formula & space group & case & functional & remark & result \\
\hline
periclase (MgO) & - & O vacancy, defect charge of +2 & HSE06 (partly with r2SCAN force constants) + T-matrix & not checked against measurements; the defect's scattering is probably a little low; a charged defect's resonance can depend on the cell's size; a lower structure may have been missed; this charge state may not be the stable one & minimum resonant phonon-scattering frequency, sharp or broad, from the phase shifts δ(ω) 9.8 THz \\
Ir(C2H4)2Cp adsorbed on Ir(211) precovered with 1.6 (Cp) per nm² & - & surface cell area 1.82 nm² & optB88-vdW//rev-vdW-DF2 & the same calculation in rev-vdW-DF2 missed its lab check on clean surfaces & formation energy (against Ir(C2H4)2Cp(g)) -2.81 eV; ΔE$_{ads}$ relative to the clean surface (positive = weaker adsorption) 1.93 eV \\
solid C3H12BN (SMILES [BH3-][NH2+]CCC) & - & molecular crystal, sp. gr. P21/c, Z(primitive) = 4 & r2SCAN-D4//rev-vdW-DF2 & the same calculation in rev-vdW-DF2 missed its lab check on differences between like compounds; melting and decomposition are ignored & common logarithm of the equilibrium vapor pressure in Pa at 25 °C -0.7; common logarithm of the equilibrium vapor pressure in Pa at 75 °C 1.5; common logarithm of the equilibrium vapor pressure in Pa at 125 °C 3.1; common logarithm of the equilibrium vapor pressure in Pa at 175 °C 4.4; T$_{sub}$ at a vapor pressure of 1 Torr 366 K \\
RuAl & Pm$\bar{3}$m & kink in the [1$\bar{1}$1]-oriented step on the (110) surface, non-reconstructed vicinal (6 5 $\bar{2}$), kinks 8.6 Å apart, terraces 8.0 Å wide, Al-rich kink (ΔN_Al = +0.5 vs. crystal plus terraces), Al site with CN = 13 (cutoff 3.09 Å) & GGA-PBEsol & - & z − z$_{bulk}$ (z along the outward normal of the vicinal surface) 0.05 Å; average relative bond-length change Δd/d$_{bulk}$ 0.0 % \\
reaction C2* → 2 C* on Mo/Si-terminated tetragonal MoSi2(110) & - & - & harmonic transition-state theory on RPBE//rev-vdW-DF2 & a much lower path may exist & base-10 logarithm of the forward reaction rate constant in s⁻¹ at 200 °C -10.5; base-10 logarithm of the forward reaction rate constant in s⁻¹ at 300 °C -6.3; base-10 logarithm of the forward reaction rate constant in s⁻¹ at 400 °C -3.4; base-10 logarithm of the per-site reverse rate constant in s⁻¹ at 300 °C and unit coverages -8.0 \\
non-crystalline Ga$_2$O$_3$ & - & O atom (of a hydroxyl; neighbours Ga at 1.88 Å (which has 4 O), Ga at 1.94 Å (5 O); H at 0.976 Å; 0.98 Å from the defect) at interstitial H (charge +1; as a hydroxyl; nearest metals Ga at 2.5 Å, Ga at 2.5 Å, Ga at 2.8 Å, Ga at 2.9 Å and Ga at 3.2 Å), broadening of 1 eV, energy axis shifted so the ZnO peak matches experiment & LAK with a full core hole on r2SCAN geometries & not checked against measurements; a learned potential made the glass; includes a lasting rearrangement of the glass & O K-edge absorption cross section at the 1st of 2 peaks 1.45 Mb; σ$_{abs}$ at O K-edge peak 2 of 2 1.23 Mb \\
MgZnO$_2$ (Pmc21) with Nb replacing 6.25% of the Mg atoms, i.e. 1.3×10²¹ Nb atoms per cm³ & - & ordered alloy, neutral dopants in a periodic supercell, undoped r2SCAN lattice parameters, without SOC & LAK on r2SCAN geometries & not checked against measurements & Fermi level position above the CBM 1.063 eV \\
fcc Rh Σ3(112)[1$\bar{1}$0] symmetric tilt GB with Ta solute & - & with 1.41 solute atoms per square nanometre & r2SCAN meta-GGA & this method missed its lab check; the solute's site lies off the boundary plane & segregation energy at the most stable site, relative to the most stable site in bulk Rh (negative = bound) 0.10 eV \\
amorphous indium gallium zinc oxide (In:Ga:Zn = 1:2:1 in atomic ratio) with interstitial hydrogen & - & S2 (171-atom structural model) & HISS + transition-state theory with r2SCAN prefactors & a learned potential made the glass; the activation energy is too high, to judge by measurements & Arrhenius activation energy of the defect diffusivity (q = +1, 100–400 °C) 1.24 eV; log10 of the pre-exponential factor of the diffusion coefficient in cm²/s, q = +1, from 100 to 400 °C -1.9 \\
hexagonal La$_2$O$_3$ & P$\bar{3}$m1 & Sb$_\text{La}$, charge +1, spin 1/2, about C3v symmetry, nucleus: O with 1 Sb at 1.99 Å and 3 La at 2.44 to 2.45 Å, 1.99 Å from the atom with the most spin & DD-PBE0 on HSE06 geometries & this charge is never the stable one & isotropic ¹⁷O hyperfine constant A$_{iso}$ 4.85 MHz; ¹⁷O anisotropic hfi parameter (A∥ − a)/2 0.15 MHz; quadrupolar coupling constant χ of oxygen-17 -4.14 MHz; Voronoi spin population of the atom -0.007 electrons \\
Co(0001) (clean surface) & - & ordered monolayer of the carboxylic acid C19H38O2 (R-COOH → RCOO* + ½ H2, R = octadecyl), molecular coverage 3.81 nm⁻², 1 per periodic cell & BEEF-vdW on rev-vdW-DF2 geometries & not checked against measurements & per-molecule reaction energy ΔE$_r$ (from the uncoated surface and gaseous reactant, ΔE$_r$ < 0 favorable) -2.03 eV; substrate work function before coating 5.13 eV \\
InGaZnO$_4$ in a low-density amorphous state at 4.75 g/cm³ & - & In atom (with a share of the trapped electrons; neighbours O at 2.12, 2.13, 2.25, 2.28 and 2.37 Å; nearest metal In at 2.80 Å; 2.38 Å from the defect) at an O vacancy with one H 3.0 Å away (charge -1; as H on metal; the missing O was bonded to 2 In and 1 Zn; the metals nearest to the vacant site are In at 1.4 Å, In at 2.4 Å, Zn at 2.6 Å, Ga at 3.1 Å and In at 3.7 Å) & LAK on r2SCAN geometries & such values missed their lab check, which had only other elements; a learned potential made the glass; metals trap two of the electrons, and in HSE06 such forms are almost never as stable as charge +1 & quadrupole coupling constant C_Q of ¹¹⁵In 212 MHz; asymmetry parameter η of the electric field gradient tensor 0.59 \\
nonpolar orthorhombic Pbcn polymorph of HfO$_2$ at an Ti cation fraction of 12.5% & - & Hf$_{28}$Ti$_4$O$_{64}$ SQS supercell, one configuration, matched to the polar phase's (001) plane at 0% biaxial strain, own lowest-energy orientation & DFT-LDA & not checked against measurements & computed E$_{gap}$ (counting any defect levels) 3.26 eV \\
free-standing 2H-MoSe$_2$ monolayer with Ru at the Se site & - & - & rev-vdW-DF2 & a lower bound, as the guest's own compounds aren't counted; not checked against measurements & E$_{form}$ (neutral, Mo-rich, hcp Ru reservoir) 3.81 eV; E$_{form}$ (neutral, Se-rich, hcp Ru reservoir) 4.73 eV \\
cubic BN (F-43m) with Cd on 6.25% of the B sites (5.3×10²¹ cm⁻³) & - & periodic array of neutral dopants, at the undoped r2SCAN lattice, no spin-orbit coupling & LAK on r2SCAN geometries & not checked against measurements; its carriers are neither clearly free nor bound; the valence band edge is ill-defined & doping-induced shift of the lowest level of the split valence band edge (majority spin) -0.887 eV; spectral weight of the lowest component of the split valence band maximum in the majority-spin channel 45 %; doping-induced energy shift of the second-lowest VBM sublevel, majority spin 0.683 eV; majority-spin spectral weight of the second-lowest level of the split valence band edge 41 % \\
the reaction Si3H8* → SiH3SiH2* + SiH3* on Si-terminated TaSi2(10-12) precovered with 7.9 CH3 per nm² & - & 1.53 nm² cell & optB88-vdW//rev-vdW-DF2 & the same calculation in rev-vdW-DF2 missed its lab check on clean surfaces' barriers; the surface itself rearranges; the layer rearranges into a higher form than its reference, and a lower one may exist; an adsorbed state may be short-lived; the layer has a lower arrangement that the search missed; counts from the reactant's rearranged layer; the top may be too high, as its layer is in a higher form than the reactant's; further bonds break past the saddle & reverse activation barrier from the separately adsorbed products 1.92 eV \\